{"compound": "Cs3NbSe4", "space_group": "Pnma", "method": "hybrid DFT (HSE06)", "calculated lowest direct bandgap [eV]": 2.95, "calculated electronic band gap Eg with SOC included [eV]": 2.93}
{"compound": "YSc2Pd4In", "space_group": "R-3m", "method": "DFT (r2SCAN)", "remark": "metallic, and in good metals electrons carry most of the heat", "Pugh's ratio B/G": 3.51, "longitudinal sound velocity [km/s]": 4.44, "shear wave velocity [km/s]": 2.02, "average sound velocity [km/s]": 2.27, "Debye characteristic temperature [K]": 256, "minimum lattice thermal conductivity [W/(m K)]": 0.67}
{"compound": "W2IrB2", "space_group": "Immm", "method": "DFT (r2SCAN)", "W 5d contribution to N(EF) in states per eV per W atom": 0.55, "Ir 5d contribution to N(EF) in states per eV per Ir atom": 0.48, "B 2p contribution to N(EF) in states per eV per B atom": 0.072}
{"compound": "Cs5OCl2F", "space_group": "Cmc21", "method": "r2SCAN+rVV10 shifted to the HSE06 gap", "RI (long-wavelength limit)": 1.68, "optical permittivity ε_opt": 2.81, "real refractive index (589 nm)": 1.71, "optical birefringence (λ → ∞)": 0.020, "birefringence (λ = 589 nm)": 0.027, "Abbe number": 23}
{"compound": "BaPb2HgF8", "space_group": "Pmmm", "method": "DFT (r2SCAN)", "per-atom electron population of the occupied Hg(5d) states": 9.9, "centre of gravity of the occupied Hg 5d states with respect to the top of the valence band [eV]": -4.17, "per-atom electron population of the occupied F(2p) states": 5.7, "centre of gravity of the occupied F 2p states with respect to the top of the valence band [eV]": -2.51}
{"compound": "Sr2MgRh4Sb3", "space_group": "P-4m2", "system": "Sb-121 Mossbauer data", "method": "DFT (r2SCAN)", "average isomer shift relative to InSb [mm/s]": 1.94}
{"compound": "Bi6ZrO8(PO4)2", "space_group": "C2", "method": "DFT (r2SCAN)", "44 component of the elastic stiffness tensor in Voigt notation [GPa]": 34.8, "55 component of the elastic stiffness tensor in Voigt notation [GPa]": 35.9, "66 component of the elastic stiffness tensor in Voigt notation [GPa]": 6.2, "15 component of the elastic stiffness tensor in Voigt notation [GPa]": -12.9, "25 component of the elastic stiffness tensor in Voigt notation [GPa]": -8.0, "35 component of the elastic stiffness tensor in Voigt notation [GPa]": -12.8}
{"compound": "RhZn2Ge", "space_group": "P63/mmc", "method": "DFT (r2SCAN)", "average interband ε₂ between 800 and 2500 nm": 12}
{"compound": "AgAsTeO6", "space_group": "P-31c", "method": "hybrid DFT (HSE06)", "calculated band gap [eV]": 2.11}
{"compound": "RbAuI2Cl2", "space_group": "P21/c", "method": "r2SCAN+rVV10", "hull distance [meV per atom]": 74, "cohesive energy (E_coh) [eV/atom]": 2.54, "crystallographic density Dx [g/cm^3]": 4.37, "formation energy per atom including spin-orbit coupling [eV/atom]": -0.851}
{"compound": "Na3BaYb2BiSb2", "space_group": "Amm2", "method": "r2SCAN+rVV10", "mean energy of the filled antimony 5p states measured from the Fermi level [eV]": -2.36}
{"compound": "La2PdAu3In4", "space_group": "P-4m2", "method": "DFT (r2SCAN)", "reflectance trough wavelength [nm]": 490, "reflectivity at the dip [%]": 40}
{"compound": "weberite-type Y3TaO7", "space_group": "C2221", "method": "hybrid DFT (HSE06)", "calculated lowest direct bandgap [eV]": 5.43, "calculated electronic band gap Eg with SOC included [eV]": 5.13, "calculated minimum direct band gap with spin-orbit coupling [eV]": 5.37}
{"compound": "La4CuAl3", "space_group": "P4/mmm", "method": "DFT (r2SCAN)", "mean Bader atomic volume of lanthanum [Å^3]": 25.2, "mean Bader atomic volume of copper [Å^3]": 24.5, "mean Bader atomic volume of aluminum [Å^3]": 29.7}
{"compound": "Ca3As4", "space_group": "Fdd2", "method": "r2SCAN+rVV10", "electron DOS mass mde [m₀]": 0.38, "effective density of states at the conduction band edge at 300 K [cm^-3]": 6e+18, "gap to the next-higher conduction band [eV]": 0.12, "effective mass of holes [m₀]": 1.3, "m*_DOS,h [m₀]": 2.8, "300 K effective density of valence-band states NV [cm^-3]": 1.2e+20}
{"compound": "Zr2CoNi3Si4", "space_group": "P-4m2", "method": "DFT (r2SCAN)", "per-atom electron population of the occupied Si(3p) states": 3.0, "mean energy of the filled silicon 3p states measured from the Fermi level [eV]": -4.25}
{"compound": "Ba2Ni(BO3)2", "space_group": "R-3m", "method": "r2SCAN+U", "separation of the two highest valence bands in the VBM spin channel [eV]": 0.01}
{"compound": "K2EuSi4O10F", "space_group": "P21/m", "method": "DFT (r2SCAN)", "mean net atomic charge of K from Bader analysis [e]": 0.89, "mean net atomic charge of Eu from Bader analysis [e]": 2.22, "mean net atomic charge of Si from Bader analysis [e]": 3.33, "mean net atomic charge of O from Bader analysis [e]": -1.65, "mean net atomic charge of F from Bader analysis [e]": -0.81}
{"compound": "Sr3PdSn3Bi2", "space_group": "P-62m", "method": "r2SCAN+rVV10", "main component Vzz of the EFG tensor at Bi [×10²¹ V/m²]": -74.6, "bismuth electric field gradient (EFG) asymmetry parameter": 0.00, "absolute value of the nuclear quadrupole coupling constant of bismuth [MHz]": 761, "highest Bi NQR frequency [MHz]": 127}
{"compound": "KAuH", "space_group": "C2/m", "method": "DFT (r2SCAN)", "absolute value of the nuclear quadrupole coupling constant of hydrogen [MHz]": 0.065, "highest H NQR frequency [MHz]": 0.049}
{"compound": "Na2ZrGe2O7", "space_group": "P-1", "method": "DFT (r2SCAN)", "hole effective mass along a direction 19° from [101] [m₀]": 2.9, "hole effective mass along a direction 27° from [1−10] [m₀]": 5.7, "hole effective mass along a direction 18° from [110] [m₀]": 25}
{"compound": "Ac2Pu2O7", "space_group": "Fd-3m", "method": "r2SCAN+U", "per-atom electron population of the occupied Pu(5f) states": 4.8, "centre of gravity of the occupied Pu 5f states with respect to the top of the valence band [eV]": -1.36, "per-atom electron population of the occupied O(2p) states": 4.7, "centre of gravity of the occupied O 2p states with respect to the top of the valence band [eV]": -2.84}
{"compound": "Y3Sc", "space_group": "P-6m2", "method": "DFT (r2SCAN)", "main component Vzz of the EFG tensor at Sc [×10²¹ V/m²]": 0.62, "scandium electric field gradient (EFG) asymmetry parameter": 0.00, "absolute value of the nuclear quadrupole coupling constant of scandium [MHz]": 3.31, "highest Sc NQR frequency [MHz]": 0.710}
{"compound": "Ba2Pt4Zn3In", "space_group": "P-4m2", "method": "DFT (r2SCAN)", "reflectance trough wavelength [nm]": 470, "reflectivity at the dip [%]": 42}